orthorhombic CaSi in Cmcm, orthorhombic, Siᵢ center; r2SCAN meta-GGA (remark: not checked against measurements; a lower path may exist; uses lower magnetic states in which it wasn't relaxed); activation volume for migration along the a axis -4.6 Å³; Vineyard attempt frequency along a 2.0 THz; imaginary mode frequency at the transition state (absolute value), hop along a 2.1 THz
orthorhombic HfSi in Pnma, orthorhombic, Siᵢ center; r2SCAN meta-GGA (remark: not checked against measurements); pressure derivative of the migration enthalpy, ∂Hm/∂p, for hops along b 6.0 Å³; ν0 (Vineyard), b-axis hop 9.9 THz; unstable-mode frequency (magnitude) at the saddle point for diffusion along the b axis 3.6 THz
cubic RuSi in Pm3̄m, cubic, complex of one Si atom on an Ru site and one Ru vacancy; r2SCAN meta-GGA (remark: not checked against measurements; may depend on the cell's size); volume of migration 2.3 Å³; Vineyard attempt frequency 52 THz; absolute value of the saddle-point imaginary phonon frequency 1.7 THz
orthorhombic Ni₅Al₃ in Cmmm, orthorhombic, Alᵢ center, in the setting with a < b; r2SCAN meta-GGA (remark: not checked against measurements; its lowest form is Al on Ni's site plus Ni interstitial; a lower path may exist); saddle-point volume minus initial-state volume for a jump along c 1.7 Å³; attempt frequency ν* along the c axis (Vineyard) 100 THz; absolute value of the imaginary vibrational frequency at the transition state for the jump along the c axis 1.3 THz
monoclinic Al₈Mo₃ in C2/m, monoclinic, complex of one Mo atom on an Al site and one Al vacancy, β = 101°; r2SCAN meta-GGA (remark: not checked against measurements; a lower path may exist; uses lower magnetic states in which it wasn't relaxed; the path runs obliquely to this direction); saddle-point volume minus initial-state volume for a jump along c 3.8 Å³; attempt frequency ν* along the c axis (Vineyard) 450 THz; absolute value of the imaginary vibrational frequency at the transition state for the jump along the c axis 4.0 THz
tetragonal Re₂Al in I4/mmm, tetragonal, Re–Al vacancy pair; r2SCAN meta-GGA (remark: not checked against measurements; a lower path may exist; uses lower magnetic states in which it wasn't relaxed); saddle-point volume minus initial-state volume for a jump along c 10.5 Å³; attempt frequency ν* along the c axis (Vineyard) 2.3 THz; absolute value of the imaginary vibrational frequency at the transition state for the jump along the c axis 7.6 THz
cubic RhSi in P2₁3, cubic, V_Rh center; r2SCAN meta-GGA (remark: not checked against measurements); volume of migration 5.4 Å³; Vineyard attempt frequency 37 THz; absolute value of the saddle-point imaginary phonon frequency 2.7 THz
orthorhombic PdSi in Pnma, orthorhombic, Pdᵢ center; r2SCAN meta-GGA (remark: not checked against measurements); activation volume for migration along the a axis -0.6 Å³; Vineyard attempt frequency along a 34 THz; imaginary mode frequency at the transition state (absolute value), hop along a 1.9 THz
orthorhombic LuSi in Cmcm, orthorhombic, Siᵢ center; r2SCAN meta-GGA (remark: not checked against measurements); activation volume for migration along the a axis 7.1 Å³; Vineyard attempt frequency along a 6.2 THz; imaginary mode frequency at the transition state (absolute value), hop along a 3.7 THz
orthorhombic Al₆Re in Cmcm, orthorhombic, Alᵢ center; r2SCAN meta-GGA (remark: not checked against measurements); pressure derivative of the migration enthalpy, ∂Hm/∂p, for hops along b 3.4 Å³; ν0 (Vineyard), b-axis hop 0.34 THz; unstable-mode frequency (magnitude) at the saddle point for diffusion along the b axis 1.7 THz
tetragonal LaSi₂ in I4₁/amd, tetragonal, La–Si vacancy pair; r2SCAN meta-GGA (remark: not checked against measurements; a lower path may exist); activation volume of migration in the basal plane 7.0 Å³; ν* (Vineyard), ⊥ c 5.0 THz; absolute value of the imaginary vibrational frequency at the transition state for diffusion within the basal plane 1.4 THz
orthorhombic Al₂Ti in Cmmm, orthorhombic, V_Al center, in the setting with a < b; r2SCAN meta-GGA (remark: not checked against measurements); saddle-point volume minus initial-state volume for a jump along c 2.2 Å³; attempt frequency ν* along the c axis (Vineyard) 6.9 THz; absolute value of the imaginary vibrational frequency at the transition state for the jump along the c axis 4.7 THz
tetragonal Os₂Al₃ in I4/mmm, tetragonal, Osᵢ center; r2SCAN meta-GGA (remark: not checked against measurements; its lowest form is Os on Al's site plus Al interstitial; a lower path may exist; uses lower magnetic states in which it wasn't relaxed); activation volume of migration in the basal plane 3.4 Å³; ν* (Vineyard), ⊥ c 3.6 THz; absolute value of the imaginary vibrational frequency at the transition state for diffusion within the basal plane 1.5 THz
cubic Mo₃Al in Pm3̄n, cubic, V_Mo center; r2SCAN meta-GGA (remark: not checked against measurements); volume of migration -0.9 Å³; Vineyard attempt frequency 18 THz; absolute value of the saddle-point imaginary phonon frequency 3.0 THz
tetragonal Ru₂Al₃ in I4/mmm, tetragonal, V_Al center; r2SCAN meta-GGA (remark: not checked against measurements; a lower path may exist; uses lower magnetic states in which it wasn't relaxed); saddle-point volume minus initial-state volume for a jump along c 7.4 Å³; attempt frequency ν* along the c axis (Vineyard) 2.0 THz; absolute value of the imaginary vibrational frequency at the transition state for the jump along the c axis 4.9 THz
Pd2Al3 in P-3m1, Pd-Al divacancy; r2SCAN meta-GGA (remark: not checked against measurements; a lower path may exist); saddle-point volume minus initial-state volume for a jump along c -8.4 Å³; absolute value of the imaginary vibrational frequency at the transition state for the jump along the c axis 0.6 THz
CuAl in C2/m, Cu vacancy, cell with β = 125°; r2SCAN meta-GGA (remark: not checked against measurements; the path runs obliquely to this direction); saddle-point volume minus initial-state volume for a jump along c 2.6 Å³; attempt frequency ν* along the c axis (Vineyard) 22 THz; absolute value of the imaginary vibrational frequency at the transition state for the jump along the c axis 3.3 THz
cubic PdAl in P2₁3, cubic, complex of one Pd atom on an Al site and one Al vacancy; r2SCAN meta-GGA (remark: not checked against measurements); volume of migration 4.5 Å³; Vineyard attempt frequency 5.8 THz; absolute value of the saddle-point imaginary phonon frequency 3.1 THz
orthorhombic Rh₂Si in Pnma, orthorhombic, V_Si center; r2SCAN meta-GGA (remark: not checked against measurements; a lower path may exist); saddle-point volume minus initial-state volume for a jump along c 7.5 Å³; attempt frequency ν* along the c axis (Vineyard) 13 THz; absolute value of the imaginary vibrational frequency at the transition state for the jump along the c axis 6.4 THz
orthorhombic IrSi in Pnma, orthorhombic, V_Si center; r2SCAN meta-GGA (remark: not checked against measurements; the perfect crystal would probably distort at 0 K; the crystal distorts easily, so it may depend on the cell); pressure derivative of the migration enthalpy, ∂Hm/∂p, for hops along b 2.5 Å³; ν0 (Vineyard), b-axis hop 1.5 THz; unstable-mode frequency (magnitude) at the saddle point for diffusion along the b axis 5.4 THz
orthorhombic TiSi₂ in Cmcm, orthorhombic, V_Ti center; r2SCAN meta-GGA (remark: not checked against measurements; a lower path may exist); activation volume for migration along the a axis 6.5 Å³; Vineyard attempt frequency along a 970 THz; imaginary mode frequency at the transition state (absolute value), hop along a 2.2 THz
orthorhombic ZrAl in Cmcm, orthorhombic, Zr–Al vacancy pair; r2SCAN meta-GGA (remark: not checked against measurements; a lower path may exist; uses lower magnetic states in which it wasn't relaxed); saddle-point volume minus initial-state volume for a jump along c -0.4 Å³; attempt frequency ν* along the c axis (Vineyard) 15 THz; absolute value of the imaginary vibrational frequency at the transition state for the jump along the c axis 2.6 THz
cubic Al₃Lu in Pm3̄m, cubic, Alᵢ center; r2SCAN meta-GGA (remark: not checked against measurements); volume of migration 0.0 Å³; Vineyard attempt frequency 0.80 THz; absolute value of the saddle-point imaginary phonon frequency 1.2 THz
orthorhombic NiSi in Pnma, orthorhombic, V_Si center; r2SCAN meta-GGA (remark: not checked against measurements); pressure derivative of the migration enthalpy, ∂Hm/∂p, for hops along b 0.4 Å³; ν0 (Vineyard), b-axis hop 20 THz; unstable-mode frequency (magnitude) at the saddle point for diffusion along the b axis 4.1 THz